Y6AuS5 in C2/m, (10-1) slab, top layer Y6AuS5, then Y6AuS5 | DFT (r2SCAN) | work function φ 2.7 eV